Simulation summary

C4Hf3Zr (Pm-3m) by vdW-DF-cx (remark: doubtful: it includes the strain energy of another functional's geometry) -> energy of mixing from ZrC and HfC in the Fm-3m structure 2.193 meV/atom